DFT results

HSE06 run on L12 Ni3Pt, (110) in-plane biaxial strain of -1% (remark: doubtful: the cell isn't fully relaxed) finished: volume = 13 Å³ per atom
HSE06 run on rhombohedral CsGeH3 (R3m) finished: volume = 21 Å³ per atom